DFT results

[rev-vdW-DF2] OH-terminated α-cristobalite SiO2(101) with 4.9 single Si-OH groups per nm², band of the bend of OH bonded to Si (the higher in wavenumber of 2 such; one mode per cell) at the reacting site after the step O-Ru(EtCp)* + N2H4 → O-Ru(NHNH2)* + EtCpH (earlier: Ru(EtCp)(dmpd) binds at O-H and loses dmpd as Hdmpd; dmpd = 2,4-dimethylpentadienyl), computational cell 1.6 nm² in area (remark: such values missed their lab check in r2SCAN+rVV10; the product may have lower forms): harmonic wavenumber = 1245 cm-1
[r2SCAN+rVV10] clean (110) surface of molybdenum, band of the symmetric C-H stretch of CH3 bonded to three Mo (one mode per cell) at the reacting site after the step OMe* → O* + CH3* (earlier: OMe is adsorbed alone), computational cell 1.1 nm² in area (remark: such values missed their lab check in r2SCAN+rVV10; the product may have lower forms): harmonic wavenumber = 2682 cm-1, anharmonic frequency (Morse estimate) = 2550 cm-1, harmonic frequency ω of the deuterated analog (D for H) = 1938 cm-1
[rev-vdW-DF2] 2×2 adatom structure of clean Si(111), band of the Si-H stretch of SiH bonded to three Si (one mode per cell) at the reacting site after the step AsH3(g) → AsH2* + H* (at an adatom and the nearest rest atom (bare Si and bare Si)), computational cell 1.5 nm² in area (remark: the product may have lower forms): harmonic wavenumber = 2073 cm-1
[r2SCAN] wurtzite GaN in P63mc, F on N's site next to Sc on Ga's site, charge +2, Cs symmetry, local vibrational mode: the only one, mainly a stretch of Sc-F, in a phonon gap (remark: its lab check passed, but had no case like this): harmonic wavenumber = 424 cm-1
[r2SCAN+rVV10] β-Si3N4(0001) with 6.0 NH2 and 6.0 NH per nm², band of the C-C stretch of CH bonded to two C and Ru (mixed with the skeletal bend at CH bonded to two C and Ru; C-C stretch of CH2 bonded to two C; the lower in wavenumber of 2 such; one mode per cell) at the reacting site after the step Ru(chd)(CO)3 → Ru(chd)(CO)2* + CO (chd = 1,3-cyclohexadiene), 1.5 nm² cell (remark: such values missed their lab check in r2SCAN+rVV10; the product may have lower forms): harmonic wavenumber = 1011 cm-1
[rev-vdW-DF2] hydroxylated monoclinic HfO2(-111), with 2.3 terminal OH and 2.3 bridging OH per nm², band of the skeletal bend at S bonded to C and three O (the lower in wavenumber of 2 such; 2 modes per cell) at the reacting site after the step OH* + MeSO3H → O3SMe* + H2O, 1.3 nm² cell (remark: such values missed their lab check in r2SCAN+rVV10; the product may have lower forms): intensity-weighted average harmonic wavenumber = 369 cm-1